{"formula": "POCl3-adsorbed α-cristobalite SiO2 (101) surface, 4.9 single silanol groups/nm²", "case": "coverage 0.61 per nm², intact", "xc": "r²SCAN+rVV10", "shortest hydrogen bond (O-H···O, from the surface's H to the acceptor) [Å]": 1.89, "largest change in P-Cl bond length on adsorption [Å]": -0.019, "largest change in P-O bond length on adsorption [Å]": 0.016}